DFT results

RPBE + harmonic transition-state theory on rescaled rev-vdW-DF2 geometries and vibrations run on P out-diffusion at the Rh(111) surface, 1.8 P atoms/nm², from the most stable site 2.15–4.3 Å below the surface to the most stable surface site (remark: not checked against measurements; the saddle leads to a state with a displaced host atom) finished: log₁₀ rate constant (s⁻¹) at 200 °C = 5.8, log₁₀ rate constant (s⁻¹) at 300 °C = 7.1, log₁₀ rate constant (s⁻¹) at 400 °C = 8.0
transition-state theory on r2SCAN+rVV10 run on amorphous WO3, reaction W-O + NH3 → W-NH2 + H-O of one molecule with one W-O bond, at one 1.7 Å bond picked as typical, with the attacked W bonded to 5 O, and the leaving O to 1 W (remark: not checked against measurements; a learned potential made the glass; its cells are open ones, with large voids; the search is unsure in glasses with a metal; the attacked bond doesn't fully break; no tunnelling or back reaction) finished: log₁₀ of the elementary-step rate constant in s⁻¹ once the molecule has reached the bond, at 400 °C = 0.4, lg r at 400 °C (reaction frequency r per bond in s⁻¹, gas uptake equilibrated at 1 bar) = 0.4, log₁₀ of the elementary-step rate constant in s⁻¹ once the molecule has reached the bond, at 900 °C = 6.1, lg r at 900 °C (reaction frequency r per bond in s⁻¹, gas uptake equilibrated at 1 bar) = 3.5
r2SCAN+rVV10 + harmonic transition-state theory on rescaled rev-vdW-DF2 geometries and vibrations run on diffusion of H toward the bulk at the stepped Ru(10-15) surface, at 9.9 H nm⁻² (10 in the cell), for the most weakly bound adatom with the others left on the surface: lowest-energy surface site → lowest-energy site down to 2.15 Å, tunneling ignored (remark: not checked against measurements) finished: log₁₀ rate constant (s⁻¹) at 200 °C = -0.1, log₁₀ rate constant (s⁻¹) at 300 °C = 2.2, log₁₀ rate constant (s⁻¹) at 400 °C = 3.8
rev-vdW-DF2 + harmonic transition-state theory run on O diffusion toward the bulk at the (0001) face of Co in its ferromagnetic state, 2 O adatoms per cell (4.2 per nm²), the least tightly bound one going from its lowest-energy absorbed state up to 2.15 Å deep to the lowest-energy one 2.15–4.3 Å deep, the rest staying on the surface (remark: not checked against measurements; a lower route may have been missed) finished: log₁₀ rate constant (s⁻¹) at 200 °C = -3.5, log₁₀ rate constant (s⁻¹) at 300 °C = -0.7, log₁₀ rate constant (s⁻¹) at 400 °C = 1.3
BEEF-vdW + harmonic transition-state theory on rescaled rev-vdW-DF2 geometries and vibrations run on inward diffusion of H at the Si-terminated ZrSi2(021) surface, axes c < a < b, the most weakly bound atom of an adsorbed layer of 9.8 H atoms/nm² (6 per cell), with the others left on the surface, from its most stable site up to 2.58 Å deep to that 2.58 to 5.16 Å deep, no tunneling (remark: not checked against measurements) finished: log₁₀ rate constant (s⁻¹) at 200 °C = 9.5, log₁₀ rate constant (s⁻¹) at 300 °C = 10.2, log₁₀ rate constant (s⁻¹) at 400 °C = 10.6
transition-state theory on r2SCAN+rVV10 run on LaAlO3 in the amorphous state, reaction Al-O + NH3 → Al-NH2 + H-O of one molecule with one Al-O bond, attack on Al in one AlO4 unit, breaking a representative 1.81 Å bond to O with 2 Al and 2 La neighbors at 94°, 97° and 158° to that bond (remark: not checked against measurements; a learned potential made the glass; other bonds change too; the search is unsure in glasses with a metal; includes the molecule's move from another atom, where it may react more easily; rough, as the saddle's unstable mode wasn't resolved; the attacked bond doesn't fully break; no tunnelling or back reaction) finished: log₁₀ of the elementary-step rate constant in s⁻¹ once the molecule has reached the bond, at 400 °C = 0.8, log₁₀ of the elementary-step rate constant in s⁻¹ once the molecule has reached the bond, at 900 °C = 6.1
transition-state theory on r2SCAN+rVV10 run on TiSi2O6 in the amorphous state, reaction Si-O + NH3 → Si-NH2 + H-O of one molecule with one Si-O bond, for a representative 1.6 Å bond between the Si under attack (bound to 4 O) and the leaving-group O (bound to 1 Si and 2 Ti, at 100° and 151° to the bond) (remark: not checked against measurements; a learned potential made the glass; other bonds change too; may be several orders of magnitude too high; the search is unsure in glasses with a metal; includes the molecule's move from another atom, where it may react more easily; the attacked bond doesn't fully break; no tunnelling or back reaction) finished: log₁₀ of the elementary-step rate constant in s⁻¹ once the molecule has reached the bond, at 25 °C = -20.6
RPBE + harmonic transition-state theory on rescaled rev-vdW-DF2 geometries and vibrations run on H out-diffusion at the Mo(100) surface, the weakest-bound atom of a 10.1 H atoms/nm² adlayer (8 per cell), others kept on the surface, from its most stable site 2.15–4.3 Å deep to its most stable site within 2.15 Å below the surface, tunnelling neglected (remark: not checked against measurements) finished: log₁₀ rate constant (s⁻¹) at 200 °C = 11.2, log₁₀ rate constant (s⁻¹) at 300 °C = 11.5, log₁₀ rate constant (s⁻¹) at 400 °C = 11.8
r2SCAN+rVV10 + harmonic transition-state theory on rescaled rev-vdW-DF2 geometries and vibrations run on inward diffusion of O at the Pt(111) surface, the most weakly bound atom of an adsorbed layer of 10.6 O atoms/nm² (5 per cell), with the others left on the surface, from its most stable site up to 2.15 Å deep to that 2.15 to 4.3 Å deep (remark: not checked against measurements; the layer reconstructs the surface, and other reconstructions may be lower; the saddle leads to a state with a displaced host atom) finished: log₁₀ rate constant (s⁻¹) at 200 °C = 2.7, log₁₀ rate constant (s⁻¹) at 300 °C = 4.5, log₁₀ rate constant (s⁻¹) at 400 °C = 5.8
BEEF-vdW + harmonic transition-state theory on rescaled rev-vdW-DF2 geometries and vibrations run on inward diffusion of N at the Al-terminated γ-TiAl(110) surface, indices of the four-atom cell, the most weakly bound atom of an adsorbed layer of 4.4 N atoms/nm² (3 per cell), with the others left on the surface, from its most stable site up to 2.15 Å deep to that 2.15 to 5 Å deep (remark: not checked against measurements; the shallow and deep sites lie at nearly one depth) finished: log₁₀ rate constant (s⁻¹) at 200 °C = -8.3, log₁₀ rate constant (s⁻¹) at 300 °C = -4.6, log₁₀ rate constant (s⁻¹) at 400 °C = -1.9
RPBE + harmonic transition-state theory on rescaled rev-vdW-DF2 geometries and vibrations run on inward diffusion of H at the ferromagnetic Ni(100) surface, 1.8 H atoms/nm², from its most stable site on the surface to that up to 2.15 Å deep, no tunneling (remark: the same calculation in rev-vdW-DF2 missed its lab check) finished: log₁₀ rate constant (s⁻¹) at 200 °C = 1.6, log₁₀ rate constant (s⁻¹) at 300 °C = 3.5, log₁₀ rate constant (s⁻¹) at 400 °C = 4.9